DFT-r2SCAN run on Cd3Mg2SeTe4 (space group I-4m2), under an applied pressure of 1 GPa finished: a-axis length = 4.533 Å, unit cell dimension c = 31.39 Å, D_calc = 5.022 g cm⁻³, mean nearest-neighbor separation = 2.739 Å, minimum distance from Se to its nearest neighbors = 2.607 Å, largest Se–ligand distance in the first coordination shell = 2.607 Å
rev-vdW-DF2 run on B2 rhodium aluminide (space group Pm-3m) (remark: without LO-TO splitting) finished: highest Γ-point phonon frequency = 273 cm⁻¹